DFT results

amorphous In-Ga-O with In:Ga = 1:2, In atom (bonded to 5 O; 2.54 Å from the defect) at interstitial H (charge -1; as a hydroxyl; nearest metals In at 2.5 Å, In at 2.5 Å, In at 2.5 Å, Ga at 2.9 Å and Ga at 3.1 Å)
functional: r2SCAN meta-GGA
remark: not checked against measurements; a learned potential made the glass; metals trap two of the electrons, and in HSE06 such forms are almost never as stable as charge +1; includes a lasting rearrangement of the glass; without the cell's charged background, about 0.2 eV higher per unit of positive charge; with the core hole its sign may differ
In 1s BE shift (initial state only) vs. mean In BE of the defect-free film: 0.29 eV
defect-induced initial-state shift in the In 1s binding energy of the same atom: 0.23 eV

α-gallium(III) nitride, point defect Al_i, charge +1
functional: HSE06 hybrid DFT
remark: rough, as an atom is too loosely held to be harmonic
minimum principal value of the onsite force-constant tensor Φ_ii of the aluminum atom: 18.6 eV/Å²
middle eigenvalue of the on-site force-constant matrix of Al: 18.6 eV/Å²
maximum principal value of the onsite force-constant tensor Φ_ii of the aluminum atom: 24.4 eV/Å²